First-principles data

Crystal & Functional & Remark & Ratio of maximum to minimum directional lattice thermal conductivity at 300 K from the Boltzmann transport equation with r2SCAN+U & r2SCAN+U BTE phonon thermal conductivity κ$_{ph}$ in the direction of poorest heat conduction at 300 K [W/mK] & r2SCAN+U BTE lattice thermal conductivity κ$_{lat}$ at 300 K, averaged over x, y and z [W/mK] & κ$_l$,avg at T = 300 K and grain size d = 20 nm from r²SCAN+U [W/mK] \\
\hline
popovite (Cu$_5$O$_2$(AsO$_4$)$_2$) & Boltzmann equation in r2SCAN+U & without scattering by spins & 2.62 & 1.58 & 2.85 & 1.66 \\